double perovskite NaLa2RuO6 by DFT-r2SCAN => band gap pressure coefficient -11.3 meV/GPa, calculated band-gap deformation potential dE_g/d ln V 1.30 eV, d ln μ/d ln V of the magnetic moment μ 0.10, bulk modulus 115 GPa
monoclinic CuZnGaSe3 (No. 8) by DFT-r2SCAN => band gap pressure coefficient 62.5 meV/GPa, calculated band-gap deformation potential dE_g/d ln V -4.22 eV, calculated derivative of the smallest direct gap with respect to ln V -4.22 eV, bulk modulus 67.5 GPa